Simulation summary

an orthorhombic NbWMo(010) slab (Fmm2, #42) (4.6 Å film) was studied in PBEsol (remark: doubtful: it includes the strain energy of another functional's geometry), where its surface energy equals 3.0 J/m². a trigonal CdHg2Te3(11-20) slab (P3m1, #156) (9.2 Å film) was studied in LDA (remark: doubtful: it includes the strain energy of another functional's geometry), where its surface energy equals 0.3 J/m². an orthorhombic TaNb2CN2(001) slab (Immm, #71) (18.7 Å film) was studied in PET-OMat-S (machine-learned potential), where its surface energy equals 1.4 J/m². Within PBEsol, the (111) surface of LaIn3 (Pm-3m) (10.9 Å film) is found to have a surface energy of 0.8 J/m². Within PBE, an orthorhombic Ru2NiAl3(010) slab (Cmmm, #65) (6.2 Å film) (remark: doubtful: it includes the strain energy of another functional's geometry) is found to have a surface energy of 2.2 J/m². a B2 MgSc(110) slab (7.6 Å film) was studied in PBEsol, where its surface energy equals 1.2 J/m². Within PBEsol, a FeB-type TiB(001) slab (9.1 Å film) is found to have a surface energy of 3.4 J/m². a fluorite-type CoSi2(111) slab (Fm-3m, #225) (9.3 Å film) was studied in PBE, where its surface energy equals 1.5 J/m². In experiments on Cu (Fm-3m), the mean surface energy is 1.65 J/m² (solid-vapour). a fcc Cu(001) slab (16.3 Å film) was studied in rVV10 (remark: doubtful: it includes the strain energy of another functional's geometry), where its surface energy equals 1.6 J/m². an orthorhombic SrAg2Hg(001) slab (Cmcm, #63) (15.1 Å film) was studied in PET-OMAD-S (machine-learned potential), where its surface energy equals 0.7 J/m². a trigonal NiAl2(11-20) slab (P-3m1, #164) (11.1 Å film) was studied in EAM (force field), where its surface energy equals 1.4 J/m². Within PBE, an orthorhombic Mo3WSi8(010) slab (Immm, #71) (3.9 Å film) (remark: doubtful: it includes the strain energy of another functional's geometry) is found to have a surface energy of 2.4 J/m². an orthorhombic TiNbMo2(010) slab (Imm2, #44) (6.6 Å film) was studied in WC (remark: doubtful: it includes the strain energy of another functional's geometry), where its surface energy equals 2.7 J/m². The (10-10) surface of MgZnO2 (R-3m) (5.3 Å film) was studied in LDA (remark: doubtful: it includes the strain energy of another functional's geometry), where its surface energy equals 2.3 J/m². The (010) surface of NiCuAl (Cm) (6.8 Å film) was studied in EAM (force field), where its surface energy equals 1.6 J/m². a monoclinic GaAlSb2(010) slab (Cm, #8) (8.8 Å film) was studied in LDA (remark: doubtful: it includes the strain energy of another functional's geometry), where its surface energy equals 0.7 J/m².